{"compound": "LaAu2ZnSi", "space_group": "I-4m2", "method": "r2SCAN", "DOS at the Fermi level [per eV per atom]": 0.39}
{"compound": "Sc4RuPt3", "space_group": "P4/mmm", "method": "r2SCAN", "DOS at the Fermi level [per eV per atom]": 0.46}
{"compound": "Co5Zn2GaB2", "space_group": "P4/mbm", "method": "r2SCAN", "DOS at the Fermi level [per eV per atom]": 0.39}
{"compound": "Fe2RhPt6", "space_group": "C2/m", "method": "r2SCAN", "DOS at the Fermi level [per eV per atom]": 0.81}
{"compound": "LaSc2Pt4Al", "space_group": "R-3m", "method": "r2SCAN", "DOS at the Fermi level [per eV per atom]": 0.75}
{"compound": "Mg3Ag3Sn", "space_group": "P63/m", "method": "r2SCAN", "DOS at the Fermi level [per eV per atom]": 0.29}
{"compound": "Pd3Bi2S2", "space_group": "I213", "method": "r2SCAN", "DOS at the Fermi level [per eV per atom]": 0.22}
{"compound": "Ba4Zn5Al", "space_group": "I4mm", "method": "r2SCAN", "DOS at the Fermi level [per eV per atom]": 0.45}
{"compound": "MnRhCuGa", "space_group": "F-43m", "method": "r2SCAN", "DOS at the Fermi level [per eV per atom]": 0.39}
{"compound": "ScMn6In6", "space_group": "Immm", "method": "r2SCAN", "DOS at the Fermi level [per eV per atom]": 0.52}
{"compound": "BaSn2Sb2", "space_group": "I4/mmm", "method": "r²SCAN+rVV10", "DOS at the Fermi level [per eV per atom]": 0.50}
{"compound": "CoNi14As", "space_group": "Amm2", "method": "r2SCAN", "DOS at the Fermi level [per eV per atom]": 1.07}
{"compound": "EuPd2Sb2", "space_group": "P4/nmm", "method": "r2SCAN", "DOS at the Fermi level [per eV per atom]": 0.54}
{"compound": "Y8P3NTe4", "space_group": "R-3m", "method": "r2SCAN", "DOS at the Fermi level [per eV per atom]": 0.36}
{"compound": "LaCoRuGa2", "space_group": "I-4m2", "method": "r2SCAN", "DOS at the Fermi level [per eV per atom]": 0.32}
{"compound": "Nb4C2AsP", "space_group": "P-6m2", "method": "r2SCAN", "DOS at the Fermi level [per eV per atom]": 0.35}
{"compound": "Mg3Ga2Al3", "space_group": "P63/mmc", "method": "r2SCAN", "DOS at the Fermi level [per eV per atom]": 0.23}
{"compound": "Ta2NiRh2", "space_group": "Cmc21", "method": "r2SCAN", "DOS at the Fermi level [per eV per atom]": 0.44}
{"compound": "Ti4Sb", "space_group": "Imma", "method": "r2SCAN", "DOS at the Fermi level [per eV per atom]": 0.75}
{"compound": "CoPt12Zn3", "space_group": "P4/mmm", "method": "r2SCAN", "DOS at the Fermi level [per eV per atom]": 0.76}
{"compound": "Sc6SnAs2S3", "space_group": "C2/m", "method": "r2SCAN", "DOS at the Fermi level [per eV per atom]": 0.37}
{"compound": "WNi2Cu", "space_group": "P4/mmm", "method": "r2SCAN", "DOS at the Fermi level [per eV per atom]": 0.52}
{"compound": "DyPtGe2", "space_group": "Immm", "method": "r2SCAN", "DOS at the Fermi level [per eV per atom]": 0.27}
{"compound": "Ti4MnAl3", "space_group": "P4/mmm", "method": "r2SCAN", "DOS at the Fermi level [per eV per atom]": 0.76}
{"compound": "Ti3CuZn2", "space_group": "P4/mmm", "method": "r2SCAN", "DOS at the Fermi level [per eV per atom]": 0.56}
{"compound": "La3Zn4Ga2", "space_group": "C2/m", "method": "r2SCAN", "DOS at the Fermi level [per eV per atom]": 0.59}
{"compound": "Mg16GaAl12", "space_group": "I-43m", "method": "r2SCAN", "DOS at the Fermi level [per eV per atom]": 0.33}
{"compound": "Bi3SiO7", "space_group": "P63", "method": "r2SCAN", "DOS at the Fermi level [per eV per atom]": 0.25}
{"compound": "ScTi2ZnC", "space_group": "P4/mmm", "method": "r2SCAN", "DOS at the Fermi level [per eV per atom]": 0.45}
{"compound": "La4SbTeSe2", "space_group": "Imma", "method": "r²SCAN+rVV10", "DOS at the Fermi level [per eV per atom]": 0.50}
{"compound": "LaYNi", "space_group": "P21/m", "method": "r2SCAN", "DOS at the Fermi level [per eV per atom]": 0.82}
{"compound": "TiPdAgAl", "space_group": "F-43m", "method": "r2SCAN", "DOS at the Fermi level [per eV per atom]": 0.48}